Simulation summary

Task: estimate the anisotropic Eliashberg theory in PBEsol result for SnAl$_{2}$GaIr$_{8}$Sc$_{4}$ (P4/mmm).
Answer: superconducting critical temperature T$_{c}$ (anisotropic Migdal–Eliashberg) 0.0 K

Q: What does anisotropic Eliashberg theory in PBEsol give for LiLaMg2 (F-43m)?
A: The superconducting critical temperature T$_{c}$ (anisotropic Migdal–Eliashberg) is 0.0 K.

Task: estimate the anisotropic Eliashberg theory in PBEsol result for Ga$_{5}$Rh (I4/mcm).
Answer: superconducting critical temperature T$_{c}$ (anisotropic Migdal–Eliashberg) 3.3 K

Q: What does anisotropic Eliashberg theory in PBEsol give for Nb$_{2}$TiS$_{6}$ (P-3m1)?
A: The superconducting critical temperature T$_{c}$ (anisotropic Migdal–Eliashberg) is 16.8 K.

Q: What does anisotropic Eliashberg theory in PBEsol give for ScV$_{2}$MoC$_{3}$H (R3m)?
A: The superconducting critical temperature T$_{c}$ (anisotropic Migdal–Eliashberg) is 11.1 K.

Task: estimate the anisotropic Eliashberg theory in PBEsol result for ZnTi$_{4}$B$_{6}$ (Cmmm).
Answer: superconducting critical temperature T$_{c}$ (anisotropic Migdal–Eliashberg) 0.0 K